* Mo4S2Se3Te3 (P1, No. 1), neutral Se vacancy (site 1 of 3), 24 atoms per supercell, pure elements as reference: HSE06 (remark: doubtful: it includes the strain energy of another functional's geometry) defect formation energy 3.1 eV
* NbMo2VS8 (Cm, No. 8), neutral S vacancy (site 8 of 8), 24 atoms per supercell, pure elements as reference: PBEsol (remark: doubtful: it includes the strain energy of another functional's geometry) defect formation energy 2.5 eV
* La6As2SeS3 (C2/m, No. 12), neutral S-on-As antisite, 36 atoms per supercell, pure elements as reference: MACE-MPA-0 (machine-learned potential) defect formation energy -1.0 eV
* MoW3Nb3 (Cm, No. 8), neutral Mo-on-Nb antisite (site 2 of 3), 28 atoms per supercell, pure elements as reference: PET-OMAD-S (machine-learned potential) defect formation energy -0.1 eV